Simulation summary

Compound	Case	Theory	Remark	Charge transition level above the a-InGaZnO₄ VBM for -1 → -2, at the fixed geometry of the initial charge state [eV]	Lattice relaxation energy following the vertical -1 → -2 transition [eV]	Charge transition level above the a-InGaZnO₄ VBM for -2 → -1, at the fixed geometry of the initial charge state [eV]	Lattice relaxation energy following the vertical -2 → -1 transition [eV]	Mass-weighted distortion ΔQ (-1/-2) [amu^½ Å]
Zn_Si close to the interface of the a-SiO₂/a-InGaZnO₄ heterostructure, model no. 2	4-coordinated site (all O) in amorphous SiO₂, 1.9 Å away from interface 2	HSE06	one site in one model; a metastable level; includes a wider rearrangement of the stack; not converged with the cell's size; this method missed its lab check	3.18	1.66	0.43	1.09	4.2